PBE gives FeCo2Pt in Fm-3m a net spin moment of 1.68 μB/atom.

HSEsol gives CrMnTe2 in P-3m1 a net spin moment of 2.13 μB/atom.

rSCAN predicts that tetragonal CoNiGeSi in P4mm (keeping the PtNiGeSi lattice) has a net spin moment of 0.23 μB/atom.

PBE+D3(BJ) predicts that VSnSe4 in P-3m1 has a net spin moment of 0.18 μB/atom.

HSE03 predicts that rhombohedral MnNiC2O6 in R-3 has a net spin moment of 0.30 μB/atom.

r2SCAN predicts that orthorhombic Mn6O11F in Amm2 has a net spin moment of 1.05 μB/atom.

PBEsol gives monoclinic Fe2CoCu in P2/m a net spin moment of 1.67 μB/atom.

LDA gives tetragonal PtMn in P4/mmm (remark: not the ground state; doubtful: it relaxed to a cell whose proportions differ from the given one's by over 8%) a net spin moment of 0.98 μB/atom.

PBEsol predicts that tetragonal MnPdPtCo in P4mm has a net spin moment of 1.39 μB/atom.

LDA predicts that cubic MnPtAgGe in F-43m has a net spin moment of 0.98 μB/atom.

PBE predicts that WVO4 in Cmmm (-2.4% uniaxial strain along [100]) has a net spin moment of 0.36 μB/atom.

mBJ gives MnO2 in P42nm (+0.5% uniaxial strain along [110]) a net spin moment of 0.00 μB/atom.

PBEsol predicts that MnP-type FeAs in Pnma (+1.6% equibiaxial strain in (001)) has a net spin moment of 0.00 μB/atom.

PBEsol gives orthorhombic CoCu3 in Cmmm (uniaxial [100] strain of +2%) a net spin moment of 0.33 μB/atom.

PBE+U gives Cu2CoCrO4 in C2/m a net spin moment of 0.62 μB/atom.

LAK predicts that tetragonal PtCoAl2 in P4/mmm has a net spin moment of 0.24 μB/atom.